Calculated properties

formula, space group, system, functional, remark, result
Hf₃TiC₂N₂, P4/mmm, "neutral C vacancy (V_C) (next to 6 Hf), 32-atom simulation cell", HSE06 hybrid DFT, -, density of electronic states g(E) within roughly 0.4 eV on either side of the Fermi level 0.264 states/eV per atom
(110)-oriented Hf₃Fe₂In surface, P4/mmm, 12.9 Å thick film, r²SCAN+rVV10, -, specific surface energy 2.2 J/m^2
Sr3PtPd8, C2/m, "Cd substituting for Pd (7-fold site), 1 in 24", r2SCAN meta-GGA, -, length of lattice vector a 9.493 angstrom; unit-cell parameter b 5.487 angstrom; c 9.530 angstrom; average nearest-neighbor distance at the 7-coordinate dopant site 2.749 angstrom; relative change in mean atomic volume 1.001 %
(010)-oriented Cr₂Ag₂SbS₆ surface, C2/m, 10.7 Å thick film, HSE06 hybrid DFT, -, specific surface energy 0.5 J/m^2
Ba₇Al₁₀, R3̄m, "neutral Al vacancy (V_Al) (site 2 of 3), 34-atom simulation cell", r2SCAN meta-GGA, -, density of electronic states g(E) within roughly 0.4 eV on either side of the Fermi level 0.504 states/eV per atom
Rb2H2Te, C2/c, -, DFT-LDA, -, electron effective mass 2.01 m_0
indium nitride, -, "In-site Hf (Hf_In), 1 out of 18", HSE06 hybrid DFT, doubtful: it includes the strain energy of another functional's geometry, substitutional energy -3.5 eV
YRu₂CP, Cmcm, -, SevenNet-l3i5 (machine-learned potential), -, formation energy from the elements -0.7 eV atom⁻¹
MgCd₂Hg₂S₅, I4̄m2, -, DFT (PBEsol), -, V/N 24 Å³/atom
LaYAgCu, P4mm, -, HSE06 hybrid DFT, -, density of electronic states g(E) within roughly 0.4 eV on either side of the Fermi level 0.681 states/eV per atom
WInO4, P21/c, -, PET-OMat-S (machine-learned potential), -, V/N 13 Å³/atom
(110)-oriented Sc₃CP surface, Cmcm, 10.0 Å thick film, AM05, -, density of electronic states g(E) within roughly 0.2 eV on either side of the Fermi level 0.970 states/eV per atom
MgAg₂SiS₄, I4̄2m, -, r2SCAN meta-GGA, -, calculated min. direct gap 2.072 eV
La₃N₂S, P3̄m1, "neutral S vacancy (V_S), 24-atom simulation cell", DFT (PBEsol), -, density of electronic states g(E) within roughly 0.4 eV on either side of the Fermi level 0.392 states/eV per atom
Sn₄Hg₂Se₂STe₃, Pm, -, PET-MAD-S 1.6 (machine-learned potential), -, modulus of rigidity (Hill average) 13.05 GPa; Hill-averaged Young's modulus 35.17 GPa; highest zone-center phonon frequency of the computed cell 263.9 1/cm; ΔH_mix relative to Sn₄Hg₂S₃Te₃ (Pm) and Sn₄Hg₂Se₃Te₃ (Pm) -1.344 meV per atom; Poisson's ratio νH in the Hill approximation 0.347; vL (polycrystal) 2.937 km s⁻¹
(110)-oriented Ta₄NbW surface, P4/mmm, 6.9 Å thick film, DFT-LDA, -, WF 4.9 eV